Cu2TiTe3, I-for-Te substitution (next to 3 Cu and 2 Ti) in a sheet, x_I = 5.56%
functional: DFT (r2SCAN)
distance between the outermost atomic planes: 3.806 Å
average distance from the dopant site to its 5 nearest neighbors: 2.862 Å
per-atom area change ΔA/A0: 0.439 %

FePd4CoPt3 [Cm, No. 8]
functional: EAM (force field)
G_Hill: 67.88 GPa
VRH Young's modulus: 186.1 GPa
highest Γ-point phonon frequency of the simulation cell: 231.5 cm^-1
ΔE_mix vs. C2/m FePd4Pt4 and C2/m FePd4Co4: -14.21 meV atom⁻¹
Poisson's ratio from the Hill-averaged bulk and shear moduli: 0.370
vL (polycrystal): 4.713 km/s